rhombohedral Al3In4Sb7 (R3m)
functional: r2SCAN+D3(BJ)-ATM+SOC
formation energy: -0.2 eV per atom